Formula & Space group & Case & Functional & Remark & Surface energy γ [J/m2] \\
\hline
YCu & Pm-3m & (110) surface, 4.8 Å film & GGA-PBEsol & - & 1.16 \\
NiAg (110) surface & Pm-3m & 12.7 Å slab & GGA-PBE & doubtful: it includes the strain energy of another functional's geometry & 1.24 \\
NiSi & Pmmn & (001) surface, 14.0 Å film & GGA-PBEsol & - & 2.12 \\
Al2AsSb & R3m & (11-20) surface, 10.6 Å film & MACE-MPA-0 (machine-learned potential) & - & 0.53 \\
Co2NiSi6 & Immm & (001) surface, 22.5 Å film & WC & doubtful: it includes the strain energy of another functional's geometry & 1.95 \\
Nb2WVO8 (010) surface & Cmm2 & 6.8 Å slab & r²SCAN & not the ground state; doubtful: it includes the strain energy of another functional's geometry & 1.06 \\
Si2CN4 (100) surface & Aea2 & 13.8 Å slab & PW91 & doubtful: it includes the strain energy of another functional's geometry & 1.22 \\
Ga2AlNP2 (100) surface & Imm2 & 7.3 Å slab & WC & doubtful: it includes the strain energy of another functional's geometry & 0.90 \\
NiSnAs2 (11-20) surface & R3m & 8.0 Å slab & GGA-PBE & - & 0.27 \\
HfSnO4 (010) surface & P21/m & 6.9 Å slab & PET-OMAD-S+D3(BJ) (machine-learned potential) & - & 1.67 \\
alpha-ZnP2 & P43212 & (001) surface, 18.4 Å film & GGA-PBEsol & - & 0.60 \\
GeSiCSn (11-20) surface & R3m & 5.7 Å slab & GGA-PBEsol & doubtful: it includes the strain energy of another functional's geometry & 1.22 \\
LaPtIn (10-10) surface & P-62m & 19.8 Å slab & GGA-PBEsol & - & 1.24 \\
tetragonal Pt2Si (100) surface & - & 9.8 Å slab & GGA-PBEsol & - & 1.83 \\
tetragonal BaO2 (001) surface & I4/mmm & 13.5 Å slab & r²SCAN & - & 0.34 \\
CSi2 (010) surface & C2/m & 9.7 Å slab & DFT-LDA & doubtful: it includes the strain energy of another functional's geometry & 1.54 \\